DFT results

r2SCAN + T-matrix and Boltzmann transport run on 3C-SiC (space group F-43m, No. 216), B substituting for C, -1 charge state, excluding phonon scattering by free carriers (remark: this method missed its lab check on dopants that give free carriers; the defect's scattering is probably a little low; the change in the bonds probably reaches beyond the atoms calculated) finished: lattice heat conductivity for 1 × 10¹⁷ defects per cubic centimetre at room temperature = 505 W/m-K, phonon thermal conductivity at room temperature and a defect density of 1 × 10¹⁸ cm⁻³ = 504 W/m-K, κ_L at room temperature with 1 × 10¹⁹ defects/cm³ = 499 W/m-K, lattice thermal conductivity at room temperature for a defect concentration of 1 × 10²⁰ cm⁻³ = 457 W/m-K, lattice thermal conductivity (LTC) with 1 × 10^21 defects/cm^3 at room temperature = 314 W/m-K